First-principles data

tetragonal zirconia(100) with a zinc-blende zinc telluride (110) overlayer, fit 3 by r²SCAN+rVV10 with HSE06 band edges => valence band offset of ZnTe with respect to ZrO2 2.88 eV, conduction band offset of ZnTe with respect to ZrO2 -0.778 eV
film of WC-type molybdenum phosphide (10-10) on cubic calcium sulfide (100) by r²SCAN+rVV10 (remark: this method failed a lab check: work of separation) => work of separation 0.614 J/m2
tetragonal Ga2AsP(001) [zincblende (100)] covered by cubic thorium mononitride (100) by r²SCAN+rVV10 with HSE06 band edges (remark: this method failed a lab check: a barrier's change between two metals on one substrate) => n-type SBH 0.758 eV, p-type SBH 1.00 eV
P-3m1 La2O3(0001) on I-42d CuInS2(101) by r²SCAN+rVV10 => work of separation 0.746 J/m2, shortest film–substrate distance 2.07 angstrom, interface dipole potential step ΔV -1.04 eV
film of cubic tin telluride (100) on titanium dioxide (100) (P4_2/mnm) by r²SCAN+rVV10 => work of separation 0.470 J/m2, shortest film–substrate distance 2.37 angstrom, interface dipole potential step ΔV -0.860 eV
β-Ga1.75In0.25O3/β-In0.5Al0.5GaO3 heterojunction on β-In0.5Al0.5GaO3(−201) by a dielectric-dependent hybrid + SOC (remark: this method failed a lab check: barrier for holes) => valence band offset of β-Ga1.75In0.25O3 with respect to β-In0.5Al0.5GaO3 -0.223 eV
P-6m2 WC(10-10) on I4/mmm La2O2Te(101), fit 2 by r²SCAN+rVV10 with HSE06 band edges (remark: this method failed a lab check: a barrier's change between two metals on one substrate) => n-type SBH 2.63 eV, p-type SBH -0.00844 eV
trigonal silica(10-10) with an α-GaGeTe(0001) overlayer by r²SCAN+rVV10 with HSE06 band edges => valence band offset of GaGeTe with respect to SiO2 4.21 eV, conduction band offset of GaGeTe with respect to SiO2 -2.85 eV
palladium ditelluride contact to 1L platinum disulfide by r²SCAN+rVV10 => ideal work of separation (unrelaxed) 0.280 J/m2, equilibrium interlayer distance d_eq 3.27 angstrom, contact work function 4.79 eV, VL shift on addition of the two-dimensional layer 0.243 eV
film of cubic gallium arsenide (110) on orthorhombic strontium pyrotantalate (010) by r²SCAN+rVV10 => work of separation 0.769 J/m2, shortest film–substrate distance 2.10 angstrom, interface dipole potential step ΔV 1.51 eV
rhombohedral Sb2Te2Se(0001) with an orthorhombic bismuth trifluoride (101) overlayer, fit 2 by r²SCAN+rVV10 with HSE06 band edges => valence band offset of BiF3 with respect to Sb2Te2Se -4.17 eV, conduction band offset of BiF3 with respect to Sb2Te2Se 1.39 eV
monoclinic tantalum oxynitride (100) covered by tetragonal titanium trialuminide (112) by r²SCAN+rVV10 with HSE06 band edges (remark: this method failed a lab check: a barrier's change between two metals on one substrate) => n-type SBH 0.293 eV, p-type SBH 2.78 eV